Within harmonic transition-state theory on RPBE//rev-vdW-DF2, the reaction CH3OH* → CH3O* + H* on Ru(0001) precovered with 2.5 acac per nm² (1.59 nm² cell, acac: acetylacetonate) is found to have a log10 of the reverse reaction rate per site in s⁻¹ at unit coverages and 300 °C of -3.0. Within harmonic transition-state theory on r2SCAN+rVV10//rev-vdW-DF2, the reaction SiH2Cl2* → SiH2Cl* + Cl* on Si-terminated PtSi(011) (axes b < a < c) precovered with 6.3 Cl per nm² (simulation cell of 1.58 nm² in the surface plane) (remark: the same calculation in rev-vdW-DF2 missed its lab check on clean surfaces' barriers; the layer rearranges into a higher form than its reference, and a lower one may exist; the surface itself rearranges; the barrier may be too high, as the path starts above the reactants' lowest state) is found to have a log10 of the reverse reaction rate per site in s⁻¹ at unit coverages and 300 °C of -0.9. the surface reaction cyclo[CH(CH₂CH₃)CH₂CH₂CH₂CH₂](ads) → cyclo[C(CH₂CH₃)CH₂CH₂CH₂CH₂](ads) + H(ads) on Ir(100) was studied in harmonic transition-state theory on RPBE//rev-vdW-DF2, where its log10 of the reverse reaction rate per site in s⁻¹ at unit coverages and 300 °C equals 6.4 and its log10 of the reaction probability per incident gas molecule at 300 °C equals -15.4. the reaction BBr* → B* + Br* on Mo(111) was studied in harmonic transition-state theory on RPBE//rev-vdW-DF2 (remark: no saddle, as the path falls straight to the products; a reactant or product has no intact minimum), where its log10 of the reverse reaction rate per site in s⁻¹ at unit coverages and 300 °C equals -31.6. Within harmonic transition-state theory on r2SCAN+rVV10//rev-vdW-DF2, the reaction SiH2(CH3)2* → SiH(CH3)2* + H* on Pt(111) (remark: the same calculation in rev-vdW-DF2 missed its lab check on barriers; it probably has a faster way to split; no saddle was found on the path; a reactant or product has no intact minimum) is found to have a log10 of the reverse reaction rate per site in s⁻¹ at unit coverages and 300 °C of -2.1. the reaction O3* → O2* + O* on Rh(211) precovered with 2.8 CH2CHCH2 per nm² (1.07 nm² cell) was studied in harmonic transition-state theory on RPBE//rev-vdW-DF2 (remark: the layer rearranges into a higher form than its reference, and a lower one may exist; no saddle, as the path falls straight to the products), where its log10 of the reverse reaction rate per site in s⁻¹ at unit coverages and 300 °C equals -6.9 and its log10(reaction probability per collision from the gas) at 300 °C, site blocking by the layer ignored equals 0.0. the reaction NiCl₂* → NiCl* + Cl* on Al/Ni-terminated NiAl(110) precovered with 7.5 Cl per nm² (simulation cell of 0.94 nm² in the surface plane) was studied in harmonic transition-state theory on r2SCAN+rVV10//rev-vdW-DF2 (remark: the same calculation in rev-vdW-DF2 missed its lab check on clean surfaces' barriers; the saddle has no imaginary mode on a rigid slab; the layer rearranges into a higher form than its reference, and a lower one may exist), where its log10 of the reverse reaction rate per site in s⁻¹ at unit coverages and 300 °C equals 2.4 and its log10(reaction probability per collision from the gas) at 300 °C, site blocking by the layer ignored equals 0.0. Within harmonic transition-state theory on RPBE//rev-vdW-DF2, the Si₃H₈* → SiH₃SiH₂* + SiH₃* step on Si-terminated NbSi₂(101̄2) already holding 7.8 CH₃O* per nm² (simulation cell of 1.53 nm² in the surface plane) (remark: the surface itself rearranges; an adsorbed state may be short-lived; the layer rearranges into a higher form than its reference, and a lower one may exist; only an estimate, as no saddle converged) is found to have a log10 of the reverse reaction rate per site in s⁻¹ at unit coverages and 300 °C of 13.1. Within harmonic transition-state theory on r2SCAN+rVV10//rev-vdW-DF2, the reaction IrF* → Ir* + F* on Al/Ir-terminated IrAl(110) precovered with 15.6 Al per nm² (1.02 nm² cell) (remark: the same calculation in rev-vdW-DF2 missed its lab check on clean surfaces' barriers; the surface itself rearranges; no saddle, as the path falls straight to the products) is found to have a log10 of the reverse reaction rate per site in s⁻¹ at unit coverages and 300 °C of 5.0. the reaction Hf(NH2)CpCl2* → Hf(NH2)CpCl* + Cl* on Hf/N-terminated HfN(100) was studied in harmonic transition-state theory on optB88-vdW//rev-vdW-DF2 (remark: the same calculation in rev-vdW-DF2 missed its lab check on barriers; a lower minimum than the products' lies just after the saddle), where its log10 of the reverse reaction rate per site in s⁻¹ at unit coverages and 300 °C equals 9.6. the reaction SiH3CH3* → SiH2CH3* + H* on Si-terminated tetragonal MoSi2(112) precovered with 6.5 Br per nm² (1.24 nm² cell) was studied in harmonic transition-state theory on r2SCAN+rVV10//rev-vdW-DF2 (remark: the same calculation in rev-vdW-DF2 missed its lab check on clean surfaces' barriers; the surface itself rearranges; the layer rearranges into a higher form than its reference, and a lower one may exist; the layer has a lower arrangement that the search missed), where its log10 of the reverse reaction rate per site in s⁻¹ at unit coverages and 300 °C equals 1.4. Within harmonic transition-state theory on optB88-vdW//rev-vdW-DF2, SiClI₃* → SiI₃* + Cl* on the Ni/Si-terminated NiSi(010) surface (lattice parameters b < a < c) (remark: the same calculation in rev-vdW-DF2 missed its lab check on barriers; an adsorbate has partly split; it probably has a faster way to split; only an estimate, as no saddle converged; a reactant or product has no intact minimum) is found to have a log10 of the reverse reaction rate per site in s⁻¹ at unit coverages and 300 °C of 3.5. Within harmonic transition-state theory on optB88-vdW//rev-vdW-DF2, the reaction Si2H6* → 2 SiH3* on Si-terminated IrSi(011) (axes b < a < c) precovered with 5.1 F per nm² (simulation cell of 1.57 nm² in the surface plane) (remark: the same calculation in rev-vdW-DF2 missed its lab check on clean surfaces' barriers; only an estimate, as no saddle converged; further bonds break past the saddle) is found to have a log10 of the reverse reaction rate per site in s⁻¹ at unit coverages and 300 °C of -11.5. SiH₂Cl₂(ads) → SiHCl₂(ads) + H(ads) over EtCp-precovered (1.9 per nm²) Co/Si-terminated CoSi(100) (simulation cell of 1.56 nm² in the surface plane) was studied in harmonic transition-state theory on optB88-vdW//rev-vdW-DF2 (remark: the same calculation in rev-vdW-DF2 missed its lab check on clean surfaces' barriers), where its log10 of the reverse reaction rate per site in s⁻¹ at unit coverages and 300 °C equals 12.8 and its log10(reaction probability per collision from the gas) at 300 °C, site blocking by the layer ignored equals 0.0. Within harmonic transition-state theory on rev-vdW-DF2, the reaction SiH2I2* → SiH2I* + I* on Si-terminated TaSi2(10-12) precovered with 7.9 CH3 per nm² (1.53 nm² cell) (remark: this method missed its lab check on clean surfaces' barriers; the surface itself rearranges; an adsorbed state may be short-lived; the layer rearranges into a higher form than its reference, and a lower one may exist; the layer has a lower arrangement that the search missed; a lower path, on which other bonds change too, may exist; the barrier may be too low, as DFT didn't follow the whole path) is found to have a log10 of the reverse reaction rate per site in s⁻¹ at unit coverages and 300 °C of -9.5. Within harmonic transition-state theory on optB88-vdW//rev-vdW-DF2, the splitting of adsorbed CN into C and N adatoms on Al/Co-terminated CoAl(110) (remark: the same calculation in rev-vdW-DF2 missed its lab check on barriers) is found to have a log10 of the reverse reaction rate per site in s⁻¹ at unit coverages and 300 °C of -4.2.